Formula & Symmetry & Case & Functional & Result \\
\hline
In8TeSSe6 & R3m & - & PET-OMat-S+D3(BJ) (machine-learned potential) & lowest zone-center optical phonon frequency (negative if imaginary) 38.81 cm^-1 \\
Ba2YTaF12 & C222 & +2% strain applied along the [010] axis & PBEsol & energy difference ΔE with respect to the unstrained lattice 0.700 meV per atom; uniaxial stress (tension positive) 0.738 GPa \\
GeSi3 & R3m & at 2 GPa & GFN1-xTB (tight binding) & computed band gap 0.3 eV \\
Mn3Ge & P6_3/mmc & +2.4% biaxial strain parallel to (10-10) & PBE & volume 12 Å³/atom \\
ScNi2Si2 & I4/mmm & in the unit cell of LaNi2Si2 & PBEsol & density of electronic states g(E) within roughly 0.2 eV on either side of the Fermi level 0.651 states/eV per atom; direction-averaged Drude plasma frequency 4.728 eV; intraband plasma frequency ωp (E ∥ ab) 4.319 eV; free-carrier plasma energy in the c direction 5.455 eV; direction-averaged ρλ 11.05 10⁻¹⁶ Ω m²; resistivity–mean free path product in the basal plane 12.63 10⁻¹⁶ Ω m² \\
SnGeSSe & R3m & - & GW (G₀W₀@PBE) & computed smallest valence-to-conduction band gap at the same k-point 0.450 eV \\
Cu2FeSiTe4 & Fmm2 & -1.6% biaxial strain in the (001) plane & PBE+U & net spin moment 0.0 Bohr magnetons per atom \\
Mg2SnSiN4 & C2 & +3.6% biaxial strain parallel to (001) & PBE0@PBE & computed band gap 3.6 eV \\